DFT results

Compound & Space group & System & Theory & Remark & Ballistic Landauer conductance [G₀] & Area-specific ballistic conductance G$_{bal}$/A [×10¹⁵ S/m²] & Ballistic conductance per unit area relative to bulk & Relative conductivity σ/σ$_{bulk}$ (constant-τ approximation, same τ for both) \\
\hline
WC & P-6m2 & free-standing 0.43 nm diameter [2-1-10] nanowire, 4 atoms per repeat, as W2C2, 300 K, current along the wire & DFT (r2SCAN) & not checked against measurements; partly reconstructed from the ideal cut; another spin state competes & 2.79 & 1.51 & 5.70 & 6.79 \\